Simulation summary

BLYP predicts that Ba2FeTaO6 (barium iron tantalum oxide) (Fm-3m) (remark: not the ground state; doubtful: it includes the strain energy of another functional's geometry) has an enthalpy of formation of -2.8 eV atom⁻¹.